DFT (r2SCAN) gives RbGdO2 in R-3m an elongation of the Wulff shape of 1, a flatness of the Wulff polyhedron of 1.094, a surface area fraction of the dominant form on the equilibrium crystal shape of 85 %, an average surface energy of the equilibrium crystal shape of 0.56 J m⁻², a formation energy of a 5-nanometer particle of -2.774 eV atom⁻¹ and a sphericity of the Wulff shape of 0.84.